1. [TiO(C5H7O2)2(H2O)] in aqueous solution, octahedral, singlet, ligand bound by 4 carbonyl O; ligand, in any protonation state: acetylacetonate: ωB97M-V/SMD//B3LYP-D4 with 12 explicit outer waters total IAO charge of the explicit outer hydration shell -0.20 e